Simulation summary

When Wᵢ in monoclinic HfO₂ [P2₁/c] (net spin 0 μB at charge +6 and 1 μB at charge +5) is calculated with DD-r²SCAN (remark: an unsure charge correction; the host also self-traps holes; such barriers missed their lab check, and real ones can be far lower), the classical h⁺ capture barrier (CCD curve crossing, q_initial = +5) is 0.03 eV and the non-radiative hole-capture barrier by Marcus theory, starting from charge state +5 is 0.02 eV.

When Oᵢ in ordered Hf₀.₅Zr₀.₅O₂ [Pc] (net spin 1 μB at charge +1 and 0 μB at charge 0) is calculated with r2SCAN (remark: one charge is never the lowest (negative U); from an extrapolated curve; such barriers missed their lab check, and real ones can be far lower), the classical barrier to electron trapping by the defect in charge state +1, from configuration-coordinate curves is 2.44 eV.